SrPdGa2Ge (Imm2); DFT-r2SCAN; reflectance (450 nm) 54 %; reflectance (550 nm) 53 %; reflectance (633 nm) 52 %; reflectance (650 nm) 52 %
SmCuSn (P6_3/mmc, #194); DFT-r2SCAN; reflectance (450 nm) 33 %; reflectance (550 nm) 42 %; reflectance (633 nm) 52 %; reflectance (650 nm) 55 %
SrFeRuGe2 (I-4m2, #119); DFT-r2SCAN; reflectance (450 nm) 45 %; reflectance (550 nm) 48 %; reflectance (633 nm) 45 %; reflectance (650 nm) 46 %
Ag4Sb3Se8 (R-3m); r2SCAN+rVV10; reflectance (450 nm) 41 %; reflectance (550 nm) 36 %; reflectance (633 nm) 34 %; reflectance (650 nm) 34 %
ScPtGe (Pnma); DFT-r2SCAN; reflectance (450 nm) 43 %; reflectance (550 nm) 41 %; reflectance (633 nm) 44 %; reflectance (650 nm) 45 %
BaSr3Pd8 (R3m, #160); DFT-r2SCAN; reflectance (450 nm) 44 %; reflectance (550 nm) 59 %; reflectance (633 nm) 53 %; reflectance (650 nm) 52 %
CeNiP (P6_3/mmc, #194); DFT-r2SCAN; reflectance (450 nm) 41 %; reflectance (550 nm) 47 %; reflectance (633 nm) 47 %; reflectance (650 nm) 47 %
Y3Mg3Pd2Ga (P-62m, #189); DFT-r2SCAN; reflectance (450 nm) 54 %; reflectance (550 nm) 62 %; reflectance (633 nm) 59 %; reflectance (650 nm) 58 %
Ti6NbZn (P4/mmm, #123); DFT-r2SCAN; reflectance (450 nm) 48 %; reflectance (550 nm) 52 %; reflectance (633 nm) 57 %; reflectance (650 nm) 58 %
La2ZnSn2 (C2/m, #12); DFT-r2SCAN; reflectance (450 nm) 48 %; reflectance (550 nm) 51 %; reflectance (633 nm) 50 %; reflectance (650 nm) 51 %
Sc2Pd5Ge (Pbam, #55); DFT-r2SCAN; reflectance (450 nm) 53 %; reflectance (550 nm) 53 %; reflectance (633 nm) 52 %; reflectance (650 nm) 52 %
RhIrPt (P3m1, #156); DFT-r2SCAN; reflectance (450 nm) 75 %; reflectance (550 nm) 77 %; reflectance (633 nm) 79 %; reflectance (650 nm) 79 %
Mg5Ag (P4/mmm); DFT-r2SCAN; reflectance (450 nm) 89 %; reflectance (550 nm) 89 %; reflectance (633 nm) 87 %; reflectance (650 nm) 87 %
MgTaRu2 (P4/mmm); DFT-r2SCAN; reflectance (450 nm) 55 %; reflectance (550 nm) 51 %; reflectance (633 nm) 48 %; reflectance (650 nm) 47 %
Sc4Zr (I4/m); DFT-r2SCAN; reflectance (450 nm) 48 %; reflectance (550 nm) 53 %; reflectance (633 nm) 55 %; reflectance (650 nm) 55 %
Y3SbTe2 (Immm, #71); r2SCAN+rVV10; reflectance (450 nm) 27 %; reflectance (550 nm) 22 %; reflectance (633 nm) 18 %; reflectance (650 nm) 18 %